Simulation summary

| Crystal | Space group | Functional | Remark | Formation energy referenced to the C2 phases of CaMnCl6 and CaMnBr6 [meV per atom] |
|---|---|---|---|---|
| CaMnBrCl5 | P1 | HSE | doubtful: it includes the strain energy of another functional's geometry | -1.531 |